{"formula": "α-quartz SiO2(10-10) with 7.6 vicinal silanols per nm²", "case": "etch step (*O)3Si(OH) + HF(g) + H2O(g) → (*O)2SiF(OH) + *OH + H2O(g) (HF breaking the Si-O back bond, with H2O as the proton's relay), 1.31 nm² cell", "xc": "transition-state theory on HSE06-D3(BJ)//r2SCAN+rVV10 with a ωB97M-V cluster correction", "remark": "r2SCAN+rVV10 missed its lab check on barriers; a higher saddle may lie on the way", "log10 k (k in s⁻¹, reaction from the adsorbed state, 25 °C)": -21.9, "log10 k (k in s⁻¹, reaction from the adsorbed state, 250 °C)": -7.3, "log10 k (k in s⁻¹, reaction from the adsorbed state, 600 °C)": 0.5}
{"formula": "H-Si(110) surface with each top Si atom singly terminated", "case": "etch step (*Si)(*SiH)SiCl2 + HCl(g) → (*Si)SiCl3 + *SiH2 (HCl breaking the Si-Si chain bond; once the site has reacted with 1 HCl), cell area 1.25 nm²", "xc": "transition-state theory on HSE06-D3(BJ)//r2SCAN+rVV10", "remark": "r2SCAN+rVV10 missed its lab check on barriers", "log10 k (k in s⁻¹, reaction from the adsorbed state, 25 °C)": -17.6, "log10 k (k in s⁻¹, reaction from the adsorbed state, 250 °C)": -5.1}
{"formula": "Ge(100)-(2×1) with H-Ge-Ge-H surface dimers", "case": "reaction Ge-H* + WF6 → Ge-F* + WHF5 (ligand's swap with surface hydrogen), 1.28 nm² supercell", "xc": "transition-state theory on rev-vdW-DF2//r2SCAN+rVV10", "remark": "not checked against measurements; a higher saddle may lie on the way; the products lie above the transition state", "log10 of the surface reaction rate constant in s⁻¹, starting from the adsorbed state, at 300 °C": 2.9, "log10 of the surface reaction rate constant in s⁻¹, starting from the adsorbed state, at 400 °C": 4.2}
{"formula": "NH2/NH-terminated β-Si3N4(0001) (6.0 and 6.0 nm⁻², respectively)", "case": "etch step (*N)2SiF2 + H(g) → (*N)SiF2• + *NH (H• breaking the Si-N back bond, from the N side; once the site has reacted with 1 HF; the site also has a dative bond to *NH2), 1.50 nm² supercell", "xc": "transition-state theory on rev-vdW-DF2//r2SCAN+rVV10", "remark": "r2SCAN+rVV10 missed its lab check on barriers; semilocal DFT tends to lower or remove radicals' barriers", "log10 of the surface reaction rate constant in s⁻¹ at 25 °C, from the adsorbed state": 5.2}
{"formula": "bare Si(001)-2×1 surface", "case": "reaction SiH3Cl(g) → SiH2Cl* + H* (dissociative adsorption) at neighbouring atoms of two dimers in one row (bare Ge and bare Ge), 2.36 nm² supercell", "xc": "transition-state theory on rev-vdW-DF2//r2SCAN+rVV10", "remark": "r2SCAN+rVV10 missed its lab check on barriers; a state with two lone dangling bonds may have a lower, spin-polarized form", "log10 of the surface reaction rate constant in s⁻¹, starting from the adsorbed state, at 400 °C": 7.1, "log10 of the surface reaction rate constant in s⁻¹, starting from the adsorbed state, at 600 °C": 8.1}
{"formula": "OH-terminated α-Al2O3(0001) with a bridging-OH coverage of 15.3 per nm²", "case": "reaction O-H* + (O)2Al(OiPr)* → (O)3Al* + iPrOH (later ligand exchange; following O-H* + AlMe2(OiPr) → O-AlMe(OiPr)* + CH4 and then O-H* + O-AlMe(OiPr)* → (O)2Al(OiPr)* + CH4; the grafted Al is bonded to two O and one OH of the surface), 1.37 nm² supercell", "xc": "transition-state theory on rev-vdW-DF2//r2SCAN+rVV10", "remark": "r2SCAN+rVV10 missed its lab check on barriers; the products lie above the transition state", "log10 of the rate constant in s⁻¹ at 100 °C": 5.1, "log10 of the rate constant in s⁻¹ at 200 °C": 6.7, "log10 of the rate constant in s⁻¹ at 300 °C": 7.8, "log10 of the rate constant in s⁻¹ at 400 °C": 8.6}
{"formula": "hydroxylated m-HfO2(-111) surface with 2.3 nm⁻² terminal and 2.3 nm⁻² bridging OH", "case": "reaction O-H* + O-InMe2* → (O)2InMe* + CH4 (later ligand exchange; following O-H* + InMe3 → O-InMe2* + CH4; the grafted In is bonded to one O and one OH of the surface), cell area 1.31 nm²", "xc": "transition-state theory on RPBE//r2SCAN+rVV10", "remark": "r2SCAN+rVV10 missed its lab check on barriers", "log₁₀(k/s⁻¹) for barrier crossing at 100 °C": -6.2, "log₁₀(k/s⁻¹) for barrier crossing at 200 °C": -2.1, "log₁₀(k/s⁻¹) for barrier crossing at 300 °C": 0.6, "log₁₀(k/s⁻¹) for barrier crossing at 400 °C": 2.4}